Calculated properties

r2SCAN+rVV10//rev-vdW-DF2 gives H₂O* → OH* + H* on Ru(101̄5) precovered with 2.2 tmm nm⁻² (1.35 nm² cell, tmm: trimethylenemethane) (remark: the same calculation in rev-vdW-DF2 missed its lab check on clean surfaces' barriers; the layer has a lower arrangement that the search missed; counts from the reactant's rearranged layer; the search may have missed a lower arrangement of the layer; any barrier to entering the layer is left out) a transition-state level on the energy profile, with the gas-phase reactant as zero of -0.01 eV.
rev-vdW-DF2 predicts that the reaction H2O2* → 2 OH* on Mo(110) precovered with 4.5 N(CH3)2 per nm² (1.12 nm² cell) (remark: this method missed its lab check on clean surfaces' barriers; the layer rearranges into a higher form than its reference, and a lower one may exist; any barrier to entering the layer is left out; only an estimate, as no saddle converged; the top lies below the separated reactants or products) has a transition-state level on the energy profile, with the gas-phase reactant as zero of -0.39 eV.
rev-vdW-DF2 gives the reaction Ir(C2H4)2(Cp)* → Ir(C2H4)2* + (Cp)* on Ir(211) precovered with 7.7 NH per nm² (1.82 nm² cell) (remark: this method missed its lab check on clean surfaces' barriers) a transition-state level on the energy profile, with the gas-phase reactant as zero of -0.85 eV and a transition-state energy relative to that on the clean surface, both referenced to the gas phase of 4.05 eV.
RPBE//rev-vdW-DF2 predicts that SiHCl₃* → SiCl₃* + H* on NiSi(111), Ni/Si termination, 1.9 OCH(CH3)CH2NMe2 per nm² precoverage (1.54 nm² cell, dmap: 1-dimethylamino-2-propoxide) (remark: the layer has a lower arrangement that the search missed; the barrier may be too low, as DFT didn't follow the whole path) has a transition-state level on the energy profile, with the gas-phase reactant as zero of 1.36 eV.
optB88-vdW//rev-vdW-DF2 predicts that RhCl(PF₃)₂* → RhCl(PF₃)* + PF₃* on CH₃/Rh(211) (CH₃ precoverage = 7.9 nm⁻²) (1.78 nm² cell) (remark: the same calculation in rev-vdW-DF2 missed its lab check on clean surfaces' barriers; the layer rearranges into a higher form than its reference, and a lower one may exist; the search may have missed a lower arrangement of the layer; only an estimate, as no saddle converged) has a transition-state level on the energy profile, with the gas-phase reactant as zero of -0.68 eV.
rev-vdW-DF2 gives the reaction Ni(CH2CHCH2)(Cp)* → Ni(CH2CHCH2)* + (Cp)* on Ni-terminated δ-Ni2Si(100) (axes b < a < c) precovered with 22.9 Ni per nm² (1.05 nm² cell) (remark: this method missed its lab check on clean surfaces' barriers; the program warned about an electronic state) a transition-state level on the energy profile, with the gas-phase reactant as zero of -3.71 eV.
rev-vdW-DF2 gives the surface reaction SiH₂Cl₂(ad) → SiHCl₂(ad) + H(ad) on the Si termination of C54-TiSi₂(111) in the presence of 5.9 preadsorbed I atoms per nm² (1.36 nm² cell) (remark: this method missed its lab check on clean surfaces' barriers; the layer has a lower arrangement that the search missed; the surface itself rearranges; counts from the reactant's rearranged layer; the top may be too high, as its layer is in a higher form than the reactant's) a transition-state level on the energy profile, with the gas-phase reactant as zero of 0.78 eV.
optB88-vdW//rev-vdW-DF2 gives the reaction MoO2Br2* → MoO2Br* + Br* on Si-terminated tetragonal MoSi2(112) precovered with 4.0 N(CH3)2 per nm² (1.24 nm² cell) (remark: the same calculation in rev-vdW-DF2 missed its lab check on clean surfaces' barriers; the saddle has no imaginary mode on a rigid slab; the surface itself rearranges; any barrier to entering the layer is left out) a transition-state level on the energy profile, with the gas-phase reactant as zero of -2.47 eV.
optB88-vdW//rev-vdW-DF2 gives AlH₂(acac)* → AlH₂* + acac* over the Al-terminated NiAl(100) slab (acac: acetylacetonate) (remark: the same calculation in rev-vdW-DF2 missed its lab check) a transition-state level on the energy profile, with the gas-phase reactant as zero of -2.86 eV.
r2SCAN+rVV10//rev-vdW-DF2 predicts that SiH₃Cl* scission to SiH₃* + Cl* on Si-terminated TaSi₂ (101̄2) precovered by 9.2 Cl nm⁻² (1.53 nm² cell) (remark: the same calculation in rev-vdW-DF2 missed its lab check on clean surfaces' barriers; the layer has a lower arrangement that the search missed; the barrier may be too high, as the path starts above the reactants' lowest state; the surface itself rearranges; counts from the reactant's rearranged layer; the top may be too high, as its layer is in a higher form than the reactant's; may include a further rebuilding of the surface; the layer is metastable) has a transition-state level on the energy profile, with the gas-phase reactant as zero of 2.73 eV.
optB88-vdW//rev-vdW-DF2 gives the reaction Cu(P(CH3)3)(acac)* → Cu(acac)* + P(CH3)3* on Al-terminated θ-CuAl2(001) precovered with 1.6 acac per nm² (1.83 nm² cell, acac: acetylacetonate) (remark: the same calculation in rev-vdW-DF2 missed its lab check on clean surfaces' barriers; the saddle has no imaginary mode on a rigid slab; the surface itself rearranges; any barrier to entering the layer is left out) a transition-state level on the energy profile, with the gas-phase reactant as zero of -3.45 eV.
RPBE//rev-vdW-DF2 predicts that H elimination from adsorbed SiH₃N(CH₃)₂ to adsorbed SiH₂N(CH₃)₂ on Si-terminated RhSi(011) (MnP-type, lattice axes b < a < c) carrying 20.2 Rh/nm² (1.58 nm² cell) (remark: the path may rise further; only an estimate, as no saddle converged; a reactant or product has no intact minimum) has a transition-state level on the energy profile, with the gas-phase reactant as zero of 0.23 eV.
optB88-vdW//rev-vdW-DF2 gives the reaction Pt(CH3)3(Cp)* → Pt(cyclo[CCHCHCHCH])(CH3)3* + H* on Si-terminated PtSi(011) (axes b < a < c) precovered with 2.5 H per nm² (1.58 nm² cell) (remark: the same calculation in rev-vdW-DF2 missed its lab check on clean surfaces' barriers; any barrier to entering the layer is left out) a transition-state level on the energy profile, with the gas-phase reactant as zero of -0.25 eV.
RPBE//rev-vdW-DF2 predicts that the elementary step SiH₃N(CH₃)₂* → SiH₂N(CH₃)₂* + H* on NbSi₂(101̄2) (Si termination) with CH₃O pre-adsorbed at 3.9 per nm² (1.53 nm² cell) (remark: the layer rearranges into a higher form than its reference, and a lower one may exist; the top lies below the separated reactants or products) has a transition-state level on the energy profile, with the gas-phase reactant as zero of -0.02 eV and a transition-state energy relative to that on the clean surface, both referenced to the gas phase of 0.46 eV.
rev-vdW-DF2 predicts that WO₂Cl₂* dissociation into WO₂Cl* and Cl* on the Si-terminated (112) surface of tetragonal WSi₂ with 18.5 preadsorbed W atoms per nm² (1.24 nm² cell) (remark: this method missed its lab check on clean surfaces' barriers; the surface itself rearranges; the layer is metastable) has a transition-state level on the energy profile, with the gas-phase reactant as zero of -7.42 eV.
RPBE//rev-vdW-DF2 predicts that SiH₃CH₃* → SiH₂CH₃* + H* on Cl-precovered, Si-terminated CoSi₂(111) (9.9 Cl/nm²) (1.12 nm² cell) (remark: the layer has a lower arrangement that the search missed; the surface itself rearranges; the layer rearranges into a higher form than its reference, and a lower one may exist; may include a further rebuilding of the surface) has a transition-state level on the energy profile, with the gas-phase reactant as zero of 3.47 eV.
rev-vdW-DF2 predicts that the reaction AlH3(N(CH3)3)* → AlH3* + N(CH3)3* on Al/Ir-terminated IrAl(110) precovered with 6.8 Cl per nm² (1.02 nm² cell) (remark: this method missed its lab check on clean surfaces' barriers; any barrier to entering the layer is left out) has a transition-state level on the energy profile, with the gas-phase reactant as zero of -2.35 eV.